First-principles data

Calculations on Mg7Sn4 (space group Immm, #71) with r²SCAN+rVV10 yield a formation energy of -0.10 eV atom⁻¹.

Experimentally, BaTiO3 (P4mm) has a formation enthalpy of -394.8 kcal/mol, or -3.424 eV/atom. Calculations on rhombohedral barium titanium oxide (space group R3m, #160) with HSE06 yield a formation energy of -3.23 eV atom⁻¹.

With r2SCAN, we obtain for Pd3Al2 (space group I4/mmm) a formation energy of -0.85 eV atom⁻¹.

With r²SCAN+U, we obtain for Ni34O40Ti3 (space group I4/mmm, #139) a formation energy of -1.44 eV atom⁻¹.

Calculations on Al2LiO5S2Y2 (space group Immm, #71) with r2SCAN yield a formation energy of -2.85 eV atom⁻¹.

Calculations on Cd2S4Si (space group I-42m, #121) with r²SCAN+rVV10 yield a formation energy of -0.79 eV atom⁻¹.

Calculations on CaLiSn (space group P-6m2, #187) with r2SCAN yield a formation energy of -0.64 eV atom⁻¹.

With r²SCANh, we obtain for O4Y2 (space group C2/m, #12) a formation energy of -3.24 eV atom⁻¹.

With rev-vdW-DF2, we obtain for AsAuS (space group P21/m, #11) a formation energy of 0.01 eV atom⁻¹.

Calculations on CaMg3O12Ti4 (space group Im-3, #204) with r²SCAN+U yield a formation energy of -3.24 eV atom⁻¹.

With r2SCAN, we obtain for Al4NiZn (space group I41/amd, #141) a formation energy of -0.27 eV atom⁻¹.

Calculations on GeP4SiZn2 (space group I-4, #82) with r²SCAN+rVV10 yield a formation energy of -0.34 eV atom⁻¹.